DFT results

1. CaCl<sub>2</sub> (No. 60): r2SCAN energy difference (rutile type minus reference structure) 2 meV per atom
2. fluorite CdF<sub>2</sub> (No. 225): r2SCAN energy difference (rutile type minus reference structure) 47 meV per atom
3. SrBr2 (P4/n): r2SCAN energy difference (rutile type minus reference structure) 29 meV per atom
4. SrI2 (Fm-3m): r2SCAN energy difference (rutile type minus reference structure) -34 meV per atom